CH2CHC* dissociation to CHCHC* + H* at the (211) surface of iridium | r²SCAN+rVV10//rev-vdW-DF2 (remark: the same calculation in rev-vdW-DF2 missed its lab check) | barrier height from the adsorbed reactant to the transition state 0.12 eV
amorphous SiO2 with one OH group to six Si (modelled as Si36O75H6), one H2 molecule, at one cell's lowest site, centred 2.58 Å from the nearest atom of the undisturbed glass, closest contact H to H 2.48 Å, at rest | r²SCAN+rVV10 (remark: the glass is a bond-switching model) | highest harmonic frequency of the guest (host atoms fixed) 4350 cm-1 | 2nd highest harmonic vibrational wavenumber of the guest in the rigid glass 330 cm-1 | 3rd highest harmonic frequency from the guest-only partial Hessian 260 cm-1 | guest harm. vib. freq. (4th highest, glass fixed) 190 cm-1 | guest harm. vib. freq. (5th highest, glass fixed) 130 cm-1